Calculated properties

strontium iron iridium oxide Sr3FeIrO6 [R-3c]
functional: CHGNet 0.3.0 (machine-learned potential)
remark: without LO-TO splitting
maximum zone-center phonon frequency (no LO-TO splitting): 505 1/cm

strontium calcium hafnium oxide SrCaHf2O6 [P4/mmm], on the lattice of SrCaTi2O6
functional: PBE+U
me*: 0.45 m_0

layered LiCoO2 [R-3m]
functional: MACE-MPA-0 (machine-learned potential)
bulk elastic modulus: 146 GPa
observed: bulk modulus 149 GPa

2H-tungsten disulfide [P63/mmc]
functional: rev-vdW-DF2
elastic tensor component C33: 52.13 GPa
elastic tensor component C44: 17.43 GPa
VRH Poisson's ratio: 0.206

lead tin hafnium oxide PbSnHf2O6 [P4/mmm], at 9 GPa
functional: DFT-PBEsol
a-axis length: 4.040 Å
unit-cell parameter c: 8.080 Å
calculated density: 9.809 g/cm^3
average nearest-neighbor distance: 2.185 Å
distance from tin to the closest atom in its first coordination shell: 2.849 Å
longest Sn bond length in the first coordination shell: 2.857 Å

cubic KPbCl3
functional: DFT-PBEsol
me*: 0.24 m_0

Hf2Rh intermetallic [I4/mcm]
functional: BLYP
electronic density of states near the Fermi level (within about 0.2 eV): 1.295 states/eV per atom

MnFePtNi intermetallic [Pmmm], +2.25% shear strain between [100] and [010]
functional: DFT (LDA)
total magnetic moment per atom: 0.00 μB per atom

vanadium tin germanide V2SnGe [Pmmm]
functional: WC
remark: doubtful: it includes the strain energy of another functional's geometry
heat of formation: 0.11 eV per atom

cesium cobalt fluoride Cs3CoF6 [Fm-3m]
functional: HSEsol
remark: not the ground state
largest atomic spin magnetic moment: 3.210 Bohr magnetons

rhenium molybdenum oxide Re3MoO12 [P4/mmm]
functional: PET-OMat-S (machine-learned potential)
bulk elastic modulus: 225 GPa

cesium potassium cobalt fluoride Cs2KCoF5 [P4/mbm]
functional: PBE+U
heat of formation: -2.65 eV per atom

tungsten molybdenum selenide WMoSe4, two-dimensional (2D) nanosheet, +0.8% uniaxial strain along a shortest lattice vector
functional: DFT-PBEsol
remark: without LO-TO splitting
maximum zone-center phonon frequency (no LO-TO splitting): 342 1/cm

potassium lanthanum titanium oxide KLaTi2O6 [I-42m], +1.6% biaxial strain in the (001) plane
functional: DFT-PBE
(001) out-of-plane strain: -1.147 %

indium gallium nitride In3GaN4 [Cm], +1.2% biaxial strain in the (100) plane
functional: GFN1-xTB (tight binding)
strain energy: 2.134 meV per atom
average in-plane stress (σxx + σyy)/2 (tensile > 0): 1.733 GPa

Li2PdI6 [I4/mmm]
functional: DFT-PBE
remark: without LO-TO splitting
maximum zone-center phonon frequency (no LO-TO splitting): 198 1/cm